formula  symmetry  functional  result  experimental value
AlPO4  I-43d  r2SCAN+rVV10  density ρ 2.28 g/cm³; cohesive energy (E_coh) 5.98 eV/atom  AlPO4 (P3121): density 2.57 g/cm³ (printed as specific gravity)
TlLuTe2  R-3m, No. 166  r2SCAN+rVV10  density ρ 6.92 g/cm³; energy relative to competing phases 289 meV per atom; cohesive energy (E_coh) 3.83 eV/atom; N(EF) 0.44 per eV per atom  density 7.73 g/cm³ (α-NaFeO2 type, X-ray density)
Hg6CdSb  I4/mmm, No. 139  r2SCAN meta-GGA  density ρ 11.02 g/cm³; cohesive energy (E_coh) 0.76 eV/atom; N(EF) 0.446 per eV per atom  -
BaI2  Fm-3m  r2SCAN+rVV10  density ρ 4.63 g/cm³; energy relative to competing phases 34 meV per atom; cohesive energy (E_coh) 3.77 eV/atom  BaI2 (Pnma): cohesive energy 236.3 kcal/mol; BaI2 (orthorhombic, Pnma): density 5.236 g/cm³